{"formula": "As5P3", "sg": "P1", "case": "P1 order with 42% unlike pairs", "xc": "PET-OMAD-S+D3(BJ) (machine-learned potential)", "energy relative to the P1 ordering with 75% unlike pairs [meV per atom]": -11.69}
{"formula": "Cs4Se2TeS3", "sg": "Cc, No. 9", "case": "P1 site ordering, fraction of unlike pairs = 62%", "xc": "AM05", "remark": "doubtful: it includes the strain energy of another functional's geometry", "energy relative to the P1 ordering with 75% unlike pairs [meV per atom]": -2.866}